r²SCAN predicts that BaCaF₈Hg₂ (#119) has a theoretical lowest direct bandgap including spin-orbit interaction of 2.86 eV.
r2SCAN+U predicts that Bi5FeTi3O15 (Cm) has an electron effective mass along b of 1.4 mₑ and a me*[100] of 1.6 mₑ.
r2SCAN+rVV10 predicts that Br₆NaRu (#84) has an energy above the ground-state hull of 23 meV per atom, a cohesive energy per atom of 2.73 eV atom⁻¹ and a crystallographic density Dx of 4.40 g/cm³.
r2SCAN+rVV10 gives CsFeS₂ (#71) a largest local spin moment inside an integration sphere of 3.24 μ_B.
r²SCAN gives AlGa₅Mg (#123) a bulk modulus B0 of 61 GPa.
r²SCAN predicts that Ir₅TaTi₆ (#65) has a real part of the dielectric constant at a wavelength of 633 nm of -6.4 and an imaginary permittivity ε″ at 633 nm of 36.
r²SCAN gives Ba₂Cu₄Sb₃Sn (#115) a real part of the dielectric constant at a wavelength of 633 nm of 6.2 and an imaginary permittivity ε″ at 633 nm of 7.9.
r²SCAN predicts that BaCeN₂ (#194) has a conduction-band density-of-states effective mass of 1.5 mₑ, an effective density of states at the conduction band edge at 300 K of 4.4e+19 per cm³, a CB1–CB2 separation of 0.29 eV, an effective mass (holes) of 0.96 mₑ, an effective hole mass for density of states calculations of 1.5 mₑ and a Nv at 300 K of 4.4e+19 per cm³.
r2SCAN+U+rVV10 shifted to the HSE06 gap predicts that CdMnBr4 (P2/m) has a refractive index for 589 nm light polarised parallel to the a-axis of 1.99, a RI at 589 nm (along b) of 2.04 and a real part of the refractive index for E ∥ c at 589 nm of 2.04.
r²SCAN predicts that MnNi₉V₂ (#123) has a real part of the dielectric constant at a wavelength of 633 nm of -3.7 and an imaginary permittivity ε″ at 633 nm of 46.
r²SCAN predicts that Sc3NiCu2Al3 (P-62m) has a mean Sc Bader volume of 11.3 Å3, a mean Ni Bader volume of 25.7 Å3, a mean Cu Bader volume of 23.4 Å3 and a mean Al Bader volume of 13.3 Å3.
HSE06 gives KUSi2O7 (P4/mbm) a theoretical minimum direct energy gap of 4.01 eV.
r²SCAN gives Ba₂O₆RhZr (#225) a modulus of rigidity (G) of 93.3 GPa, a modulus of elasticity of 237 GPa, a Poisson ratio of 0.27, a crystallographic density Dx of 6.84 g/cm³, a bulk modulus (K) of 171 GPa and a universal anisotropy index (5G_V/GR + KV/KR − 6) of 0.04.
r²SCAN gives the 193Ir Mössbauer spectrum of La6Ir2O (P21/c) an Ir IS vs. Ir metal of 2.77 mm/s.
HSE06 predicts that SrPdPt2O6 (Cmmm) has a theoretical minimum direct energy gap of 1.62 eV, a theoretical band gap in the presence of spin-orbit coupling of 1.67 eV and a theoretical lowest direct bandgap including spin-orbit interaction of 1.67 eV.
r2SCAN shifted to the HSE06 gap gives As₃BaF₁₅ (#19) a zero-frequency electronic refractive index of 1.43, a high-frequency relative permittivity of 2.04, a RI at 589 nm of 1.44, a birefringence in the long-wavelength limit of 0.007, a Δn(589 nm) of 0.008 and a constringence of 75.
r²SCAN predicts that Ba₂K₃O₆Tc (#12) has an electron effective mass m* of 12.00 mₑ.
HSE06 gives Au₆BaSr₂ (#191) a theoretical Eg of 0.00 eV.
r²SCAN predicts that Ir₃Rh₃W₂ (#6) has an absorptive part of the interband relative permittivity at 3 eV of 40 and an absorptive part of the interband relative permittivity at 5 eV of 11.
r²SCAN gives Ga₁₀Nd₃Ni (#47) a per-atom electron population of the occupied Nd(5d) states of 2.2, an occupied Nd 5d band centre relative to EF of -2.24 eV, a per-atom electron population of the occupied Ni(3d) states of 8.9, an occupied Ni 3d band centre relative to EF of -2.33 eV, a per-atom electron population of the occupied Ga(4s) states of 1.0 and an occupied Ga 4s band centre relative to EF of -7.09 eV.
r2SCAN shifted to the HSE06 gap gives HfNa₃Se₆V₂ (#12) a zero-frequency electronic refractive index of 2.75, a high-frequency relative permittivity of 7.55, a RI at 589 nm of 2.63, a birefringence in the long-wavelength limit of 0.699, a Δn(589 nm) of 0.493 and a photon energy hν at the 1 per micron onset of direct absorption of 1.29 eV.
r2SCAN+SOC predicts that Na₆O₅Sn (#107) has a spin splitting of the valence band of 0.00 meV and a conduction-electron spin splitting of 0.00 meV.
r2SCAN+rVV10 gives AlNa₃Sb₄Sr₃ (#186) an average Bader charge of Na of 0.81 e, an average Bader charge of Sr of 1.39 e, an average Bader charge of Al of 1.61 e and an average Bader charge of Sb of -2.05 e.
r²SCAN gives P₄Pd₄Zr₃ (#6) a theoretical Eg of 0.00 eV.